Computed values

Crystal; Space group; System; Method; Result; expt.
AcBa₄AsS₄; I4/m; -; r²SCAN+rVV10; "density ρ 4.96 g cm⁻³; energy relative to competing phases 33 meV atom⁻¹; E_coh 5.09 eV per atom"; -
Ta₂Sb; P4/nmm; -; r²SCAN+D4; "density ρ 12.65 g cm⁻³; energy relative to competing phases 74 meV atom⁻¹; electronic density of states at the Fermi level N(EF) 0.39 per eV per atom"; -
MgPt3Cu2; Cmmm; -; r²SCAN; "density ρ 14.51 g cm⁻³; energy relative to competing phases 12 meV atom⁻¹; E_coh 4.87 eV per atom; electronic density of states at the Fermi level N(EF) 0.38 per eV per atom"; -
MgInO₅P; Pnnm; -; r²SCAN+rVV10; "density ρ 3.96 g cm⁻³; energy relative to competing phases 114 meV atom⁻¹; E_coh 5.21 eV per atom"; -
Sn₂ZnNa₂As₄; P-4m2; -; r²SCAN+rVV10; "density ρ 4.83 g cm⁻³; energy relative to competing phases 58 meV atom⁻¹; E_coh 2.88 eV per atom; electronic density of states at the Fermi level N(EF) 0.07 per eV per atom"; -
magnesium telluride; Pnnm; -; r²SCAN; "density ρ 3.62 g cm⁻³; E_coh 3.02 eV per atom"; "MgTe (phase not stated): cohesive energy = 132 kcal/mol (four-coordinate structure); MgTe (wurtzite, P63mc): density = 3.86 g/cm³ (calculated density)"
BaZn2AsN; Cmcm; -; r²SCAN; "density ρ 6.21 g cm⁻³; E_coh 3.06 eV per atom; electronic density of states at the Fermi level N(EF) 0.001 per eV per atom"; -
molybdenum trioxide; P2₁2₁2; -; r²SCAN; "density ρ 4.17 g cm⁻³; E_coh 5.60 eV per atom"; "MoO3 (Pnma): density = 4.7 g/cm³ (given as relative density); MoO3 (rhombic, Pnma): cohesive energy = 5.5367 eV per atom (0 K)"
Ni₄LaKSi₄; P4/mmm; -; r²SCAN; "density ρ 4.91 g cm⁻³; energy relative to competing phases 141 meV atom⁻¹; E_coh 4.66 eV per atom; electronic density of states at the Fermi level N(EF) 0.69 per eV per atom"; -
Hf3Sn2B4; P-6m2; -; PBEsol; "density ρ 10.76 g cm⁻³; energy relative to competing phases 46 meV atom⁻¹; electronic density of states at the Fermi level N(EF) 0.16 per eV per atom"; -
Nb₆Zr₂₀CaN₂₇; C2/m; -; r²SCAN; "density ρ 7.31 g cm⁻³; energy relative to competing phases 48 meV atom⁻¹; E_coh 7.01 eV per atom; electronic density of states at the Fermi level N(EF) 0.29 per eV per atom"; -
In₈BeSr₃I₃₂; Cm; -; optB86b-vdW; "density ρ 4.54 g cm⁻³; energy relative to competing phases 54 meV atom⁻¹"; -
Ca15Sn17O48; R3; -; B3LYP; density ρ 5.10 g cm⁻³; -
Ni₅Sr₂KGe₅; P4/nmm; nonmagnetic calculation; r²SCAN+rVV10; "density ρ 5.56 g cm⁻³; E_coh 4.26 eV per atom; electronic density of states at the Fermi level N(EF) 0.563 per eV per atom"; -
SnBeAs₂; Pna2₁; -; r²SCAN; "density ρ 5.19 g cm⁻³; energy relative to competing phases 9 meV atom⁻¹; E_coh 3.44 eV per atom"; -
FeTiSb; P4₂/mmc; -; r²SCAN; "density ρ 6.98 g cm⁻³; energy relative to competing phases 111 meV atom⁻¹; E_coh 4.23 eV per atom; electronic density of states at the Fermi level N(EF) 0.56 per eV per atom"; -